Formula; Symmetry; System; Theory; Remark; Result
O_i point defect near the interface of a-Al2O3 on a-InGa3Zn2O8; -; 4.4 Å into the amorphous InGa3Zn2O8 from interface 1, bonded to 1 In + 2 O at charge +2, bonded to 1 Ga + 1 In + 1 Zn at charge -2; TASK; "one site in one model; a metastable level in HSE06; the glass itself may hold the carrier; the defect moves or rebonds away from this site; its depth differs with its charge; the same calculation in HSE06 missed its lab check"; "transition level above valence band of amorphous InGa3Zn2O8 (0/-1) 0.72 eV; transition level above valence band of amorphous InGa3Zn2O8 (-1/-2) 0.41 eV"
rock-salt MgO; -; pair made of Mg-site Ti and a vacant Mg site, charge +2, spin 1, about C2v symmetry, nucleus: O with 5 Mg at 2.13 to 2.24 Å, with the most spin, mean of 2 alike; r²SCAN on HSE06 geometries; HSE06, which gave the structure, may spread the hole too far; "quadrupole coupling eQVzz/h of ¹⁷O -10.7 MHz; net spin on the atom (in its Voronoi cell) 0.603 electrons"
monoclinic-phase (001) HfO2 on top of a-SiO2; -; "O vacancy with added 2 F (charge -2; 0.2 Å into the amorphous SiO2 from the interface; nearest its centre are F at 1.1 Å, F at 1.7 Å and O at 2.1 Å) in a stack"; PBEsol on HSE06 geometries; "atoms' shifts narrowly missed their lab check; one small model of the interface; atoms move off their sites"; "initial-state O 1s binding-energy shift caused by the defect (one atom 3.6 Å from the defect's centre) -0.49 eV; initial-state Si 2p binding-energy shift caused by the defect (one atom 3.7 Å from the defect's centre) -0.41 eV; initial-state O 1s binding-energy shift caused by the defect (one atom 3.7 Å from the defect's centre, the lower in value of 2 sorts there) -0.69 eV; initial-state O 1s binding-energy shift caused by the defect (one atom 3.7 Å from the defect's centre, the higher in value of 2 sorts there) -0.50 eV; initial-state Hf 4f binding-energy shift caused by the defect (one atom 3.7 Å from the defect's centre) -0.95 eV; initial-state O 1s binding-energy shift caused by the defect (one atom 4.2 Å from the defect's centre) -0.55 eV"
amorphous In-Ga-Zn oxide (In:Ga:Zn = 1:4:1); -; "Ga atom (neighbours O at 1.79, 1.80, 1.89 and 1.91 Å; nearest metal In at 2.80 Å; 2.71 Å from the defect) at an O vacancy (charge +2; the missing O was bonded to 3 Ga; nearest metals Ga at 2.4 Å, Ga at 2.7 Å, Ga at 2.9 Å, Ga at 3.3 Å and Ga at 3.5 Å)"; LAK ΔSCF on r²SCAN geometries; "not checked against measurements; a learned potential made the glass; without the cell's charged background, about 0.2 eV higher per unit of positive charge"; core-level Ga 2p binding-energy shift (relative to its element's mean in the defect-free film) 0.38 eV
non-crystalline Ga2O3; -; "O vacancy holding one H (charge 0; as H on metal; the missing O was bonded to 4 Ga; nearest metals Ga at 1.6 Å, Ga at 2.0 Å, Ga at 2.2 Å, Ga at 2.2 Å and Ga at 3.3 Å)"; HSE06; "not checked against measurements; a learned potential made the glass; it may ionize in a larger cell"; energy relative to the mean of the two neighbouring charge states (positive if this form is never stable) 0.75 eV
N2 adsorbed on α-cristobalite SiO2(101) with 4.9 F per nm²; -; coverage 0.61 per nm², intact; ωB97M-V//r²SCAN+rVV10; not checked against measurements; adsorption energy (negative if bound) -0.14 eV
intermediate in the aqueous cleavage of the Si-C bond of Si(OH)3-CH3 (a cluster model of a low-k organosilicate) by F⁻; -; "no further explicit waters, etchant at 1 mol/L, associative path; at this point: adduct"; B3LYP-D4/C-PCM; -; "Si-C distance (bond to the leaving group) 1.881 Å; Si-F distance (new bond) 1.829 Å; angle between the new bond and the bond to the leaving group 89 degrees"
α-Al2O3; -; pair made of Al-site Ca and Al-site Si, charge +2, spin 1, about C1 symmetry, nucleus: Si with 6 O at 1.80 to 1.84 Å, part of the defect, 5.28 Å from the atom with the most spin; PBEsol on HSE06 geometries; -; net spin on the atom (in its Voronoi cell) 0.000 electrons
interstitial F at the Si-terminated CoSi2(111)/Ru(0001) coincidence interface; -; one solute atom per 0.86 nm², matched at 7:13 surface cells, rotated by 5.2°, Ru strained by 2% and 2%; PBEsol; "the same calculation in r2SCAN missed its lab check; an idealized interface, with no sites tried inside the Ru; the conductor would break within itself first"; Rice-Wang change in the work of separation per solute atom (negative if embrittling) (solute on the CoSi2 fracture surface) -2.72 eV
zinc-blende ZnSe; F-43m; Zn-site Ge, charge +2, no free-carrier scattering, 1e20 defects/cm³; r²SCAN + T-matrix and Boltzmann transport; "this method missed its lab check on dopants that give free carriers; the defect's scattering is probably a little low; the change in the bonds probably reaches beyond the atoms calculated"; "lattice thermal conductivity at 200 K 21.7 W/(m K); lattice thermal conductivity at 400 K 10.9 W/(m K); lattice thermal conductivity at 600 K 7.10 W/(m K)"
Cr at the Σ13 (31-40)[0001] symmetric tilt grain boundary in hcp Ru; -; one solute atom per 0.83 nm²; RPBE; "only its sign in r2SCAN was checked against measurements; the host has moments that may be an artifact"; Rice-Wang change in the work of separation per solute atom (negative if embrittling) (solute at its most stable site on either fracture surface) 0.29 eV
TiN(001)/a-Al2O3/TiN(001) (+5.2 O/nm²); -; "O vacancy (2.1 Å into the amorphous Al2O3 from the electrode's outer plane; nearest its centre are O at 2.0 Å, Al at 2.1 Å and Ti at 2.3 Å) in a stack"; PBEsol on r²SCAN geometries; "atoms' shifts narrowly missed their lab check; one small model of the interface; the stack has a lower, rebuilt form"; "initial-state N 1s binding-energy shift caused by the defect (one atom 3.2 Å from the defect's centre) 0.16 eV; initial-state Al 2p binding-energy shift caused by the defect (one atom 3.2 Å from the defect's centre) 0.58 eV; initial-state O 1s binding-energy shift caused by the defect (one atom 3.3 Å from the defect's centre, the lower in value of 2 sorts there) 0.29 eV; initial-state O 1s binding-energy shift caused by the defect (one atom 3.3 Å from the defect's centre, the higher in value of 2 sorts there) 0.40 eV"
a shorted capacitor of wurtzite AlN (0001) between Al(111) electrodes; -; 8 cation planes thick, fcc Al strained to fit the film, abrupt single-domain model, polarized from bottom to top, with one N vacancy in the outermost layer at the bottom interface, one per 58 Å², neutral cell, planes counted from the interface that the polarization points away from; r²SCAN+rVV10; "not checked against measurements; an electrode reconstructed"; "mean cation Bader charge in cation plane 1 2.17 e; mean cation Bader charge in cation plane 2 2.40 e; mean cation Bader charge in cation plane 3 2.40 e; mean cation Bader charge in cation plane 4 2.40 e; mean cation Bader charge in cation plane 5 2.40 e; mean cation Bader charge in cation plane 6 2.40 e"
reaction 5 TaI5(g) + 6 NH3(g) → Ta5N6(s) + 9 H2(g) + 25/2 I2(g); -; -; rev-vdW-DF2; this method missed its lab check, putting depositions too far uphill; "electronic reaction energy 8.08 eV; reaction free energy with each gas at 1 bar (200 °C) 0.77 eV; reaction free energy with each gas at 1 bar (300 °C) -0.31 eV; reaction free energy with each gas at 1 bar (400 °C) -1.39 eV"
the aqueous oxidation of the Si-Sb bond of SiH2(OH)-SbH2 (a cluster model of antimony-doped silicon) by peracetic acid; -; 3 further explicit waters, etchant at 1 mol/L, an alternative to the lowest path found, multistep oxidation; PBE0-D3(BJ)/SMD//B3LYP-D4; this method missed its lab check; Gibbs energy barrier at 25 °C (largest rise from the reactants or any minimum reached first) 87.0 kJ/mol
α-BeO; -; pair made of Be-site B and O-site F, charge -2, C1 symmetry, atom: the defect's F, with 3 Be as neighbours; r2SCAN; -; "on-site force constant (stiffest axis, with all other atoms held) 21.7 eV/Å²; on-site force constant (middle axis, with all other atoms held) 11.4 eV/Å²; on-site force constant (softest axis, with all other atoms held) 10.4 eV/Å²"